First-principles data

When a surface Mg atom (bonded to 5 O, and to C of the adsorbate; 0.1 Å above the adsorbate-free surface's top heavy atom) beside intact adsorbed CF2 on bare MgO(100) (coverage 0.71 per nm²) is calculated with r2SCAN ΔSCF on r2SCAN+rVV10 geometries (remark: its lab check passed, but had no case like this; its calibration, in a metal, may not carry over; at best metastable, as a reacted form is lower), the core-level Mg 2p3/2 binding energy (from the vacuum level of the adsorbate-free surface, calibrated to one measured line) is 53.48 eV.